Compound & Space group & System & Theory & Theoretical electronic band gap [eV] & experimental value \\
\hline
cubic BaTiO3 & Pm-3m & - & hybrid DFT (HSE06) & 3.18 & band gap = 3.41 eV (thermal gap from high-temperature equilibrium conductivity (above 600 C), conductivity minimum vs PO2) \\
Mg$_{2}$InAl$_{3}$O$_{8}$ & Cm & on the lattice of Cd2InAl3O8 & HSE06@PBE & 4.09 & - \\